DFT results

* monoclinic Ca₅MnP₄ (space group Cm), neutral antisite manganese on the calcium sublattice (site 3 of 5), 30-atom cell: r2SCAN+rVV10 (remark: not the ground state) total spin moment m_s of the cell 20 μB, maximum site-projected spin moment 4.525 μB
* rhombohedral FrRb₂Au₃Bi₂ (space group R-3m), germanium replacing bismuth, 1 in 8: DFT (PBEsol) (remark: doubtful: the moment doesn't fit the electron count, so bands are partly filled on this k-mesh) total spin moment m_s of the cell 0.749 μB, maximum site-projected spin moment 0.100 μB
* monoclinic FeZrBr₆ (space group C2/m), chromium replacing iron, 1 in 4: rVV10 (remark: doubtful) total spin moment m_s of the cell 0.258 μB, maximum site-projected spin moment 3.414 μB
* tetragonal BPSe₄ (space group I-4), neutral antisite selenium on the boron sublattice, 30-atom cell: TM (remark: doubtful) total spin moment m_s of the cell 1 μB, maximum site-projected spin moment 0.224 μB
* trigonal Zr₂SnPtS₈ (space group P-3m1), vanadium replacing platinum, 1 in 4: r2SCAN+rVV10 total spin moment m_s of the cell 1 μB, maximum site-projected spin moment 1.306 μB
* tetragonal CsCdCl₂Br (space group P4/mmm), neutral cesium vacancy defect, 40-atom cell: r2SCAN meta-GGA (remark: doubtful) total spin moment m_s of the cell 0.903 μB
* α-quartz SiO2 (space group P3221), Na substituting for Si, 16.7% Na: TM (remark: doubtful: the cell's symmetry or starting geometry may have kept it from a lower structure) total spin moment m_s of the cell 2.999 μB, maximum site-projected spin moment 0.608 μB
* monoclinic SrAgVO₄ (space group P2₁/m), neutral silver vacancy defect, 28-atom cell: r2SCAN meta-GGA total spin moment m_s of the cell 0.997 μB, maximum site-projected spin moment 0.197 μB
* orthorhombic LaLu₂TaO₇ (space group Cmcm), titanium replacing tantalum, 1 in 4: r2SCAN+D3(BJ) (remark: doubtful: the moment doesn't fit the electron count, so bands are partly filled on this k-mesh) total spin moment m_s of the cell 0.693 μB, maximum site-projected spin moment 0.071 μB
* anatase TiO2 (space group I41/amd), Y substituting for Ti, 1 in 18: DFT (PBEsol) (remark: doubtful: the cell isn't fully relaxed) total spin moment m_s of the cell 0.698 μB, maximum site-projected spin moment 0.084 μB
* Ga3Al5P8 (space group R3m), Pb substituting for Ga (site 1 of 3), 1 in 9: HSE06 hybrid DFT (remark: doubtful) total spin moment m_s of the cell 1 μB
* anticotunnite dilithium oxide, phosphorus replacing oxygen, 12.5% P: v2-sregTM total spin moment m_s of the cell 1 μB, maximum site-projected spin moment 0.306 μB